Q: What does PBE+D3(BJ) give for Mo1 Sn1 Te4 (P21/m, #11)?
A: The lattice constant a is 6.711 Å, the lattice constant b is 3.724 Å, the lattice constant c is 13.11 Å, the density is 7.481 g/cm³, the mean distance to the nearest neighbour is 2.824 Å and the β of the conventional cell is 100.8 °.